1. AuGeSiP3 [Cm]: LDA density of states within about 0.2 eV of the Fermi level 0.121 states/eV per atom
2. CuNiZn2 [P4/mmm]: rMS-RPBEl density of states within about 0.2 eV of the Fermi level 0.385 states/eV per atom, mean Fermi velocity 6.920 10⁵ m/s
3. Al2Ag2Mg [C2/m], (001) plane strained biaxially by +2.4%: TASK density of states within about 0.2 eV of the Fermi level 0.216 states/eV per atom
4. Ti2Ge [P-62m]: LDA (VWN) density of states within about 0.2 eV of the Fermi level 0.634 states/eV per atom
5. Ga3La2Ca [P4/mmm]: HSE density of states within about 0.2 eV of the Fermi level 0.576 states/eV per atom
6. Nb2IrPt5 [I4/mmm], -3% uniaxial strain along [100]: HSE density of states within about 0.2 eV of the Fermi level 0.663 states/eV per atom, energy relative to the unstrained cell 16.42 meV/atom, uniaxial stress, positive in tension -12.60 GPa
7. PtTiGe [P63/mmc]: LDA (remark: doubtful) density of states within about 0.2 eV of the Fermi level 0.723 states/eV per atom
8. WGe2 [I4/mmm], uniaxial strain ∥ [110]: +1%, transverse dimensions constant: optB88-vdW density of states within about 0.2 eV of the Fermi level 0.326 states/eV per atom, mean Fermi velocity 4.374 10⁵ m/s, energy relative to the unstrained cell 1.725 meV/atom, uniaxial stress, positive in tension 3.328 GPa
9. Al5CuTi4 [P-6m2]: r²SCAN+SOC density of states within about 0.2 eV of the Fermi level 0.862 states/eV per atom
10. Al3Ta [P4/mmm]: WC density of states within about 0.2 eV of the Fermi level 0.400 states/eV per atom, mean Fermi velocity 6.049 10⁵ m/s
11. TaCo2Cu [P4/mmm]: r²SCAN density of states within about 0.2 eV of the Fermi level 0.168 states/eV per atom, mean Fermi velocity 4.348 10⁵ m/s, Drude plasma energy (mean over directions) 2.874 eV, Drude plasma energy (in the basal plane) 2.974 eV, Drude plasma energy (along c) 2.663 eV, resistivity times mean free path, ρλ (mean over directions) 33.47 10⁻¹⁶ Ω m²
12. Li2BaMg2Ge2 [R-3m]: GGA-PBEsol density of states within about 0.2 eV of the Fermi level 0.132 states/eV per atom
13. NiLa2 [I4/mcm]: HSE density of states within about 0.2 eV of the Fermi level 0.931 states/eV per atom
14. AuNi2La3 [P4/mmm]: GGA-PBEsol density of states within about 0.2 eV of the Fermi level 0.990 states/eV per atom, shear modulus (Hill average) 12.91 GPa, Young's modulus (Hill average) 36.53 GPa, elastic constant C11 97.70 GPa, elastic constant C12 53.80 GPa, elastic constant C13 59.25 GPa
15. Bi4AgNi [P4/mmm]: LDA density of states within about 0.2 eV of the Fermi level 0.366 states/eV per atom
16. Co2SiGe2 [P-3m1], in the Co2GaGe2 lattice: HSE12s+SOC density of states within about 0.2 eV of the Fermi level 0.280 states/eV per atom